orthorhombic Ag2SeO4 (001)/hexagonal WSe2 (0001)
functional: r2SCAN+rVV10
separation work: 0.371 J/m^2
shortest nearest-neighbour distance across the interface: 3.11 Å
potential step due to the interface dipole: 0.681 eV

Pd (001) on HfSiO4 (101)
functional: r2SCAN+rVV10
remark: this method failed a lab check: a work of adhesion's change between two substrates
ideal work of separation (W_sep): 1.55 J/m^2
work of adhesion (lesser of the work of separation and twice the metal surface energy): 1.55 J/m^2
equilibrium wetting angle θeq: 105 deg

trigonal ZrTe2 (0001)/tetragonal RbAlF4 (100), lattice match 2
functional: r2SCAN+rVV10
remark: this method failed a lab check: work of separation
separation work: 0.197 J/m^2

hexagonal Zr (0001)/tetragonal SrHCl (001)
functional: r2SCAN+rVV10
remark: this method failed a lab check: work of separation
separation work: 0.618 J/m^2